Al9 Ni2 Sr1 (No. 191) by PBEsol (remark: without LO-TO splitting) → highest phonon wavenumber at q = 0 (without LO–TO splitting) 458 cm⁻¹
Si6 Ta2 W1 (No. 21) by HSE06 → D(E) averaged from about 0.2 eV below to about 0.2 eV above EF 0.187 states/eV per atom
Al1 Cl6 La1 (No. 225) by HSE06 → computed direct gap Eg,dir 5.163 eV
F3 Ni1 (No. 221), in the TiF3 lattice by PBEsol (remark: doubtful) → D(E) averaged from about 0.2 eV below to about 0.2 eV above EF 1.499 states/eV per atom, highest spin magnetic moment among all atomic sites 1.176 μB
Al1 Cu2 Ni1 (No. 123) by LDA → D(E) averaged from about 0.2 eV below to about 0.2 eV above EF 0.438 states/eV per atom, average vF 5.658 10⁵ m/s
Ca2 Te4 Th1 (No. 65) by r2SCAN (remark: doubtful) → me* 0.53 m_0
Co1 Ni1 Ru1 W1 (No. 47) by PBEsol → lowest zone-centre optic mode frequency (negative when imaginary) 128.6 cm⁻¹
orthorhombic MgSiN2 (Pna21), +1.6% biaxial strain in the (001) plane by PBEsol → V/N 10.9 Å³ per atom